Computed values

compound, space group, method, result, measured
SnHfMn2O6, No. 146, r2SCAN+U shifted to the HSE06 gap, refractive index at long wavelengths 1.99; electronic permittivity 3.98; refractive index at 589 nm 2.03; birefringence at long wavelengths 0.037; birefringence at 589 nm 0.041; Abbe number 35, -
NpFr2Br6, No. 225, r2SCAN+rVV10 shifted to the HSE06 gap, refractive index at long wavelengths 1.83; electronic permittivity 3.34; refractive index at 589 nm 1.87; Abbe number 27; onset of direct absorption at 1 per μm 3.42 eV; theoretical onset above band gap 0.16 eV, -
Ga4NiMgO8, No. 160, r2SCAN+U shifted to the HSE06 gap, refractive index at long wavelengths 1.88; electronic permittivity 3.52; refractive index at 589 nm 1.91; birefringence at long wavelengths 0.000; birefringence at 589 nm 0.002; Abbe number 41, -
chalcopyrite cadmium silicon diarsenide, No. 122, r2SCAN shifted to the HSE06 gap, refractive index at long wavelengths 3.27; electronic permittivity 10.7; refractive index at 589 nm 3.92; birefringence at long wavelengths 0.021; birefringence at 589 nm 0.002; onset of direct absorption at 1 per μm 1.69 eV, electronic permittivity 11.6 (in the basal plane)
CuGe2P3, No. 9, r2SCAN shifted to the HSE06 gap, refractive index at long wavelengths 3.74; electronic permittivity 14.0; refractive index at 589 nm 4.67; birefringence at long wavelengths 0.137; birefringence at 589 nm 0.571; onset of direct absorption at 1 per μm 1.22 eV, -
C20H40CuN6O8, P-1, r2SCAN+rVV10 shifted to the HSE06 gap, refractive index at long wavelengths 1.61; electronic permittivity 2.59; refractive index at 589 nm 1.63; birefringence at long wavelengths 0.154; birefringence at 589 nm 0.163; Abbe number 53, -
ScAgSrSe3, No. 11, r2SCAN shifted to the HSE06 gap, refractive index at long wavelengths 2.66; electronic permittivity 7.06; refractive index at 589 nm 2.97; birefringence at long wavelengths 0.066; birefringence at 589 nm 0.162; onset of direct absorption at 1 per μm 2.13 eV, -
PuInCaBr6, No. 163, r2SCAN+rVV10 shifted to the HSE06 gap, refractive index at long wavelengths 1.86; electronic permittivity 3.44; refractive index at 589 nm 1.91; birefringence at long wavelengths 0.023; birefringence at 589 nm 0.025; onset of direct absorption at 1 per μm 2.85 eV, -
wurtzite MgSe, P63mc, r2SCAN+rVV10 shifted to the HSE06 gap, refractive index at long wavelengths 2.09; electronic permittivity 4.35; refractive index at 589 nm 2.17; birefringence at long wavelengths 0.016; birefringence at 589 nm 0.020; Abbe number 19, "MgSe (phase not stated): refractive index 2.48 (at 589 nm); MgSe (rock-salt, Fm-3m): electronic permittivity 5.95"
Zn2AgSrF8, No. 82, r2SCAN shifted to the HSE06 gap, refractive index at long wavelengths 1.65; electronic permittivity 2.71; refractive index at 589 nm 1.79; birefringence at long wavelengths 0.071; birefringence at 589 nm 0.119; onset of direct absorption at 1 per μm 2.31 eV, -
Ba2Ru7O18, P-1, r2SCAN shifted to the HSE06 gap, refractive index at long wavelengths 3.69; electronic permittivity 13.6; refractive index at 589 nm 3.68; birefringence at long wavelengths 0.333; birefringence at 589 nm 1.122; onset of direct absorption at 1 per μm 1.19 eV, -
ZnNiF4, Cmmm, r2SCAN+U shifted to the HSE06 gap, refractive index at long wavelengths 1.53; electronic permittivity 2.34; refractive index at 589 nm 1.54; birefringence at long wavelengths 0.029; birefringence at 589 nm 0.030; Abbe number 74, -
MoAcO3, No. 74, r2SCAN+U shifted to the HSE06 gap, refractive index at long wavelengths 2.31; electronic permittivity 5.32; refractive index at 589 nm 2.40; birefringence at long wavelengths 0.028; birefringence at 589 nm 0.030; Abbe number 17, -
TcPdI6, No. 12, r2SCAN+rVV10 shifted to the HSE06 gap, refractive index at long wavelengths 3.14; electronic permittivity 9.84; refractive index at 589 nm 3.18; birefringence at long wavelengths 0.103; birefringence at 589 nm 0.473; onset of direct absorption at 1 per μm 1.18 eV, -
NaGeS2, No. 10, r2SCAN shifted to the HSE06 gap, refractive index at long wavelengths 2.18; electronic permittivity 4.77; refractive index at 589 nm 2.33; birefringence at long wavelengths 0.116; birefringence at 589 nm 0.136; onset of direct absorption at 1 per μm 2.36 eV, -
Pa2SrSe6, No. 162, r2SCAN+rVV10 shifted to the HSE06 gap, refractive index at long wavelengths 2.55; electronic permittivity 6.51; refractive index at 589 nm 2.88; birefringence at long wavelengths 0.212; birefringence at 589 nm 0.345; onset of direct absorption at 1 per μm 2.54 eV, -